Compound  Space group  System  Theory  Atomic spin population (Voronoi partitioning) [electrons]
monoclinic HfO2  P21/c  Sn on Hf's site next to interstitial N, charge +2, spin 1/2, about C1 symmetry, nucleus: Sn with 6 O at 2.03 to 2.29 Å, part of the defect, 3.3 Å from the atom with the most spin  r2SCAN on HSE06 geometries  0.005